Calculated properties

We ran HSE06 on TaRuP (F-43m, No. 216) and found that its computed least direct gap is 2.29 eV.

We ran r2SCAN on CaIrSi3 (I4mm) and found that its net moment is 0.00 μB/atom.

When YCdSn3P5 (R3m, No. 160) is calculated with r2SCAN, the volume is 21.5 Å³/atom.

We ran r²SCAN, averaged at 300 K on Li5SbO5 (C2/m) and found that its mean hole mass is 1.88 mₑ.

We ran r²SCAN+rVV10 on TlF (P4_2/m, No. 84) and found that its net moment is 0.00 μB/atom.

When Sn2SeS (Pmn2_1, No. 31) is calculated with rev-vdW-DF2, the density is 5.57 g/cm³ and the energy above competing phases is 6 meV/atom.

When LiGe2As3 (Cc, No. 9) is calculated with r²SCAN with spin-orbit coupling, the valley splitting of the valence edge in r2SCAN is 0.000 meV.

We ran AMSET in r²SCAN with spin-orbit coupling on RbAcO2 (R-3m, No. 166) (temperature: 300, carriers: holes, doping: 19) and found that its Seebeck coefficient with 10¹⁹ holes per cm³ at 300 K by AMSET is 380 μV/K.

When Bi2S3 (R-3m, No. 166) (temperature: 300, bands: hse06, doping: 19) is calculated with Boltzmann transport at a constant relaxation time (r²SCAN's bands fitted to HSE06's, with spin-orbit coupling), the Seebeck coefficient with 10¹⁹ holes per cm³ at 300 K from the bands alone is 284 μV/K, the conductivity mass with 10¹⁹ holes per cm³ at 300 K is 0.88 mₑ, the complexity factor with 10¹⁹ holes per cm³ at 300 K is 1.0, the peak power factor with holes at 300 K for 10 fs is 11.4 μW/(cm K²), the peak power factor with holes at 300 K for 10 fs along the best axis is 16.0 μW/(cm K²) and the ratio of the best axis's peak power factor with holes at 300 K to the worst axis's at that doping is 5.0.

We ran r²SCAN+rVV10 on Cu3AuB4Se8 (P-4) and found that its net moment is 0.00 μB/atom.

We ran r²SCAN+D4 on CuAlBr4 (P-42c, No. 112) and found that its energy of formation is -0.97 eV/atom.

When LaRh6Ge4 (P-6m2) is calculated with r2SCAN, the highest vibration at Γ, without the longitudinal shift is 249 cm⁻¹, the lowest optical vibration is 93 cm⁻¹ and the frequency of La in step with its own copies is 111 cm⁻¹.

When Li2SrGeO4 (I-42m, No. 121) is calculated with a calculation of effective masses (r²SCAN on HSE06's structure, without spin-orbit coupling), the mean hole mass is 3.58 mₑ, the density-of-states mass of the electrons is 0.47 mₑ, the electron mass in the lightest direction is 0.42 mₑ, the electron mass in the heaviest direction is 0.51 mₑ, the electrons' distance to the next band at their edge is 1.98 eV and the density-of-states mass of the holes is 4.22 mₑ.

We ran r²SCAN+rVV10 on LiVMoO6 (R3, No. 146) and found that its energy of formation is -2.32 eV/atom.

When Ag2TaNbO6 (P21) is calculated with r2SCAN, the density is 7.98 g/cm³, the energy above competing phases is 11 meV/atom and the cohesive energy is 5.87 eV/atom.

When LuHg8Ga (R-3m, No. 166) is calculated with r2SCAN, the volume is 23.5 Å³/atom.

When SrHI (P4/nmm, No. 129) is calculated with r2SCAN, the highest vibration at Γ, without the longitudinal shift is 914 cm⁻¹, the frequency of the strongest infrared line is 743 cm⁻¹, the share of the strongest infrared line in the strength of all is 67 %, the strength of the strongest infrared line is 2161 km/mol per formula unit and the strength per volume of all the infrared lines is 39.31 km/mol per Å³.

When NiHfS2 (P3m1, No. 156) is calculated with r2SCAN, the energy above competing phases is 37 meV/atom.

When NaNb2O4Br3 (Cmm2, No. 35) is calculated with r²SCAN+rVV10, the energy of formation is -2.19 eV/atom.

We ran r²SCAN+rVV10 on LiCuTe (P4/nmm) and found that its volume is 18.8 Å³/atom.

When chalcopyrite CuGaS2 (I-42d) is calculated with r²SCAN+rVV10, the lowest optical vibration at Γ is 83 cm⁻¹ and the highest vibration at Γ, with the longitudinal shift is 395 cm⁻¹.

We ran r2SCAN on beta-CdC2O4 (remark: without LO-TO splitting) and found that its top optical phonon is 1627 cm-1.

When CrSCl (Pmmn) is calculated with r²SCAN+rVV10, averaged at 300 K, the mean hole mass is 0.92 mₑ.

We ran HSE06 on NaAlSe2 (I4/mcm, No. 140) and found that its energy of formation is -1.16 eV/atom.

We ran a calculation of effective masses (r²SCAN on HSE06+D3's structure, without spin-orbit coupling) on beta-HfNCl (remark: or more) and found that its electron mass in the heaviest direction is 50 mₑ.

We ran r2SCAN on Rb6Cd8O11 (P21/c) and found that its net moment is 0.00 μB/atom.

We ran r2SCAN on La3BiN (Pm-3m, No. 221) and found that its density is 7.93 g/cm³, its energy above competing phases is 55 meV/atom, its cohesive energy is 4.91 eV/atom and its states at Fermi level is 0.80 per eV per atom.

We ran r2SCAN on YCoAl5 (P4/mmm, No. 123) and found that its net moment is 0.00 μB/atom.

We ran r2SCAN on Be2B3P7O24 (P2) and found that its electronic permittivity is 2.51.

We ran r²SCAN+rVV10 on IrSnAs (Pmn2_1, No. 31) and found that its net moment is 0.00 μB/atom.

When Ca4Ga2N3H (P4mm, No. 99) is calculated with r²SCAN+rVV10, for the best-conducting or the mean polarisation, the energy of the lowest plasmon for the best-conducting or the mean polarisation is 11.78 eV.

We ran r²SCAN+rVV10, from the Fermi surface on La4Zn3Sb8 (P-42m) and found that its mean plasma frequency is 4.23 eV.